r²SCAN run on Fe3Pd4 (I4/mmm) finished: weighted surface energy γ̄ (Wulff shape) = 1.733 J/m^2, area fraction of the dominant facet family in the Wulff shape = 37 %, degree of flatness of the equilibrium particle shape = 1.22, Wulff shape elongation = 1, Wulff crystal sphericity = 0.95, 5 nm particle formation energy = 0.056 eV/atom
GGA-PBEsol run on Ti2CuSb3 (P-4m2) finished: weighted surface energy γ̄ (Wulff shape) = 1.06 J/m^2, area fraction of the dominant facet family in the Wulff shape = 29 %, degree of flatness of the equilibrium particle shape = 1.253, Wulff shape elongation = 1, Wulff crystal sphericity = 0.92, 5 nm particle formation energy = -0.186 eV/atom
r²SCAN run on SrIr6Si4 (P-6m2) finished: weighted surface energy γ̄ (Wulff shape) = 1.96 J/m^2, degree of flatness of the equilibrium particle shape = 1.134, Wulff shape elongation = 1, Wulff crystal sphericity = 0.95, 5 nm particle formation energy = -0.534 eV/atom
r²SCAN run on CuRuO4 (P2_1/c) finished: weighted surface energy γ̄ (Wulff shape) = 0.897 J/m^2, area fraction of the dominant facet family in the Wulff shape = 26 %, degree of flatness of the equilibrium particle shape = 1.03, Wulff shape elongation = 1.35, Wulff crystal sphericity = 0.92, 5 nm particle formation energy = -0.773 eV/atom
optB86b-vdW run on LiAlTe2 (I-42d) finished: weighted surface energy γ̄ (Wulff shape) = 0.50 J/m^2, area fraction of the dominant facet family in the Wulff shape = 40 %, degree of flatness of the equilibrium particle shape = 1, Wulff shape elongation = 1.116, Wulff crystal sphericity = 0.93, 5 nm particle formation energy = -0.586 eV/atom
r²SCAN run on MgCu4Sn (F-43m) finished: weighted surface energy γ̄ (Wulff shape) = 1.397 J/m^2, degree of flatness of the equilibrium particle shape = 1, Wulff shape elongation = 1, Wulff crystal sphericity = 0.99, 5 nm particle formation energy = 0.033 eV/atom
r2SCAN+rVV10 run on V5Mo4Al (C2/m) finished: weighted surface energy γ̄ (Wulff shape) = 3.041 J/m^2, degree of flatness of the equilibrium particle shape = 1.01, Wulff shape elongation = 1.03, Wulff crystal sphericity = 0.96, 5 nm particle formation energy = 0.218 eV/atom
r²SCAN run on Cu2MgSiTe4 (I-42m) finished: weighted surface energy γ̄ (Wulff shape) = 0.40 J/m^2, area fraction of the dominant facet family in the Wulff shape = 28 %, degree of flatness of the equilibrium particle shape = 1.273, Wulff shape elongation = 1, Wulff crystal sphericity = 0.94, 5 nm particle formation energy = -0.252 eV/atom
r2SCAN+rVV10 run on CaNi3Ga2 (P6/mmm) finished: weighted surface energy γ̄ (Wulff shape) = 1.774 J/m^2, degree of flatness of the equilibrium particle shape = 1, Wulff shape elongation = 1.06, Wulff crystal sphericity = 0.97, 5 nm particle formation energy = -0.247 eV/atom
r2SCAN+rVV10 run on raspite (PbWO4) (P21/c) finished: weighted surface energy γ̄ (Wulff shape) = 0.47 J/m^2, area fraction of the dominant facet family in the Wulff shape = 36 %, degree of flatness of the equilibrium particle shape = 1.3, Wulff shape elongation = 1.26, Wulff crystal sphericity = 0.86, 5 nm particle formation energy = -2.045 eV/atom
r²SCAN run on low-temperature monoclinic barium bismuthate (P2_1/c) finished: weighted surface energy γ̄ (Wulff shape) = 0.683 J/m^2, area fraction of the dominant facet family in the Wulff shape = 27 %, degree of flatness of the equilibrium particle shape = 1.08, Wulff shape elongation = 1.02, Wulff crystal sphericity = 0.95, 5 nm particle formation energy = -1.905 eV/atom
GGA-PBEsol run on Co4GaGe3 (R3) finished: weighted surface energy γ̄ (Wulff shape) = 1.751 J/m^2, degree of flatness of the equilibrium particle shape = 1, Wulff shape elongation = 1, Wulff crystal sphericity = 0.96, 5 nm particle formation energy = -0.140 eV/atom